DFT results

We ran DFT (r2SCAN) on Y<sub>4</sub>ScSi<sub>3</sub> (space group I4/mcm) and found that its mass per unit volume is 4.28 g/cm³, its decomposition energy (negative if stable) is 38 meV atom⁻¹, its cohesive energy per atom is 5.07 eV atom⁻¹ and its N(E<sub>F</sub>) is 0.87 per eV per atom.